Q: What does r2SCAN+rVV10 give for monoclinic SnGe2As3 (#12)?
A: The rms displacement along one axis at 298 K (Sn) is 0.111 Å, the rms displacement along one axis at 298 K (Ge) is 0.113 Å and the rms displacement along one axis at 298 K (As) is 0.115 Å.

Q: What does r2SCAN meta-GGA give for Ba2InO3Cl (P4/nmm)?
A: The rms displacement along one axis at 298 K (Ba) is 0.092 Å, the rms displacement along one axis at 298 K (In) is 0.073 Å, the rms displacement along one axis at 298 K (O) is 0.115 Å and the rms displacement along one axis at 298 K (Cl) is 0.112 Å.